Simulation summary

Formula	Symmetry	Functional	V/N [Å³/atom]
Y8FeIn3	P63mc	r²SCAN	27.8